Simulation summary

According to r2SCAN+rVV10, a freestanding (011)-oriented monoclinic Hf0.5Zr0.5O2 (P21/c) thin film with a thickness of 8 cation layers (Hf and Zr occupying alternate planes, +3% equibiaxial strain, adsorbate-free) (remark: the same calculation in HSE06 missed its lab check; the k-mesh can miss a band edge) has a bulk-referenced ionization potential on the side with the higher vacuum level of 6.25 eV and a bulk-referenced IP of the surface with the lower vacuum energy of 6.18 eV.
At the optB88-vdW//rev-vdW-DF2 level, SiHBr2* → SiHBr* + Br* on C49 TiSi2(021) (Si-terminated, a < c < b setting) (remark: not checked against measurements) shows a reaction energy relative to isolated adsorbed species, without coadsorbate interactions of -0.53 eV.